{"compound": "Si₃SbAs₃", "space_group": "C2/m, #12", "method": "r2SCAN+D4", "bulk modulus [GPa]": 27}
{"compound": "ScHfOs₂", "space_group": "Fm3̄m, #225", "method": "DFT (r2SCAN)", "total magnetic moment per atom [Bohr magnetons per atom]": 0.00}
{"compound": "HfTiNbC3", "space_group": "Imm2", "system": "dilute Cu solute", "method": "DFT (r2SCAN)", "enthalpy of dissolution per Cu atom [eV]": 2.51, "E_sol(Cu) at the solubility limit [eV]": 2.51, "change in crystal volume on incorporating a single copper impurity [Å^3]": 8.7, "excess of the dissolution enthalpy at saturation over its element-referenced value [eV]": 0.00}
{"compound": "Ti₉Fe₄Ir₃Bi₂", "space_group": "Imm2, #44", "method": "DFT (r2SCAN)", "mass density [g/cm^3]": 9.32, "cohesion energy [eV per atom]": 5.27, "DOS at EF [per eV per atom]": 0.48}